Computed values

| crystal | space group | theory | remark | mixing enthalpy with respect to P-3m1 Sr3Fe2SnO9 and P-3m1 Ba3Fe2SnO9 [meV per atom] |
|---|---|---|---|---|
| BaSr2Fe2SnO9 | P-3m1 | PBEsol | doubtful: the cell and its end members may not have kept one structure | 5.977 |